Compound & Symmetry & System & Theory & Volume [Å³ per atom] \\
\hline
trigonal SnIn2Rh2 & P-3m1 & +3% isotropic strain within the (0001) plane & SevenNet-l3i5 (machine-learned potential) & 20.7 \\